Q: What does HSEsol give for a neutral F interstitial in CsLaPbF6 (space group P3) (27-atom cell)?
A: The calculated maximum gap around the Fermi energy is 4.452 eV, the calculated energy gap between occupied and unoccupied states is 1.517 eV, the net magnetic moment of the simulation cell (spin only) is 1 μB and the maximum atom-resolved spin moment is 0.222 μB.

Q: What does r2SCAN0+SOC give for calcium incorporated on the zinc sublattice (CaZn) in spinel ZnGa₂O₄ (space group #227) (1/8 substitution)?
A: The calculated maximum gap around the Fermi energy is 5.529 eV and the calculated energy gap between occupied and unoccupied states is 5.529 eV.

Q: What does PET-OMat-S (machine-learned potential) give for MnRhCoZn (space group #216) (remark: without LO-TO splitting)?
A: The maximum zone-center phonon frequency (no LO-TO splitting) is 236 cm-1.

Task: estimate the SG4 result for AuAlS₂ (space group #12).
Answer: Voigt–Reuss–Hill shear modulus 29.54 GPa, Young's modulus E in the Hill approximation 79.64 GPa, Poisson's ratio (Voigt–Reuss–Hill average) 0.348, polycrystalline longitudinal sound velocity 4.471 km/s, isotropic aggregate VS 2.159 km/s and Debye temperature from elastic constants 271.4 K

Task: estimate the r2SCAN+SOC result for a neutral sulfur vacancy (VS) (next to 6 Sc) in Sc₃HfC₂S₂ (space group #156) (supercell of 32 atoms).
Answer: density of states within about 0.4 eV of the Fermi energy 0.326 states/eV per atom

Q: What does r2SCAN meta-GGA give for oxygen incorporated on the nitrogen sublattice (ON) (next to 6 Ta) in Ta₂NbN₃ (space group #38) (6.67% O substitution)?
A: The lattice parameter a is 2.891 angstrom, the cell parameter along the b axis is 2.944 angstrom, the c-axis length is 15.29 angstrom, the ⟨d⟩ from the doped site to its 6 NNs is 2.258 angstrom and the change in average atomic volume is 0.138 %.

Task: estimate the optB88-vdW result for Mo substituting for Ru in B2 RuAl (space group Pm-3m) (1 in 16) (remark: doubtful: it includes the strain energy of another functional's geometry).
Answer: energy of substitution 1.1 eV

Task: estimate the r2SCAN+SOC result for In₄SnTe₅ (110) (space group #139) (12.4 Å thick).
Answer: density of states within about 0.2 eV of the Fermi energy 0.428 states/eV per atom

Q: What does MACE-MPA-0 (machine-learned potential) give for Sr₂AlBiO₆ (space group #87)?
A: The lowest ω_opt(Γ) (< 0 if imaginary) is -63.95 cm-1.

Task: estimate the r2SCAN+rVV10 result for CoS₂Cl₂ (space group #12) (remark: doubtful).
Answer: electron band mass 0.79 m₀

Q: What does r2SCAN meta-GGA give for WNi₃Zn₂ (110) (space group #123) (11.3 Å thick)?
A: The average nearest-neighbor distance is 2.480 angstrom, the slab thickness between the outermost nuclei is 9.651 angstrom and the minimum interatomic distance is 2.416 angstrom.

Q: What does r2SCAN meta-GGA give for ScBN₂ (112̄0) (space group #156) (6.1 Å thick)?
A: The E_vac − E_CBM is 1.3 eV.

Task: estimate the r2SCAN meta-GGA result for Co₆Pd (space group #139).
Answer: lattice parameter a 2.565 angstrom, c-axis length 24.48 angstrom, mass density 9.484 g/cc, average nearest-neighbor distance 2.475 angstrom and minimum interatomic distance 2.456 angstrom

Q: What does DFT (PBEsol) give for a neutral As interstitial in Y4AsSe3 (space group Pm-3m) (32-atom cell, from the pure elements)?
A: The ΔEf is 3.0 eV.

Task: estimate the HSE06 hybrid DFT result for a neutral niobium vacancy (VNb) in TaNbW₆ (space group #123) (32-site supercell, all Δμ = 0 relative to the elemental phases) (remark: doubtful: it includes the strain energy of another functional's geometry).
Answer: ΔEf 5.0 eV

Task: estimate the r2SCAN meta-GGA result for a neutral Pd vacancy in Co4PdNi3 (space group C2/m) (32-atom cell, from the pure elements).
Answer: ΔEf 1.3 eV